{"formula": "SnZrPb2O7", "sg": "C2", "xc": "MACE-MPA-0 (machine-learned potential)", "lowest q = 0 optical phonon frequency ν_opt (minus sign if imaginary) [1/cm]": -88.22}
{"formula": "Cd3Hg2ZnS6", "sg": "P3m1", "xc": "DFT-LDA", "ΔHf [eV atom⁻¹]": -0.55}
{"formula": "TiNb5", "sg": "C2/m", "xc": "HISS", "N(E) within ~0.2 eV of EF [states/eV per atom]": 1.036}
{"formula": "SrMgZn", "sg": "P4/nmm", "xc": "PET-OMAD-S (machine-learned potential)", "K0 [GPa]": 28}
{"formula": "Ba2Rh", "sg": "Fm-3m", "xc": "optB88-vdW", "atomic volume [Å^3/atom]": 33.5}
{"formula": "Zn4S3Se", "sg": "P-4m2", "xc": "Stillinger-Weber (force field)", "atomic volume [Å^3/atom]": 20.6}
{"formula": "ordered RbSe0.75S0.25", "sg": "P3m1", "xc": "MACE-MPA-0 (machine-learned potential)", "ΔHf [eV atom⁻¹]": -0.91}
{"formula": "Hf2TiN3", "sg": "I4/mmm", "xc": "DFT-LDA", "N(E) within ~0.2 eV of EF [states/eV per atom]": 0.321}
{"formula": "Li3PTeSe3", "sg": "Cm", "xc": "DFT (r2SCAN)", "orientationally averaged effective hole mass (harmonic average) [m_0]": 1.103}
{"formula": "WC-type niobium nitride", "case": "biaxially strained by -2% in the (10-10) plane", "xc": "PET-OMat-S (machine-learned potential)", "ΔE vs. the undeformed cell [meV atom⁻¹]": 20.93, "average in-plane stress (tensile positive) [GPa]": -15.53}
{"formula": "strontium aluminum niobate", "sg": "Fm-3m", "case": "(001) in-plane biaxial strain of +2%, no out-of-plane cell relaxation", "xc": "DFT (r2SCAN)", "mean nearest-neighbour distance [Å]": 2.113, "min. O–1NN distance [Å]": 1.907, "d_max from O to its first coordination shell [Å]": 2.009}
{"formula": "ZrPt6Al", "sg": "P4/mmm", "xc": "DFT (PBEsol)", "bulk resistivity at room temperature [micro-ohm cm]": 25.7}